Simulation summary

Ta2NbN3 (P-62m) by Meep, on r2SCAN => contrast of the mask's dense lines 98.6 %, mask's difference in best focus between two pitches 6.4 nm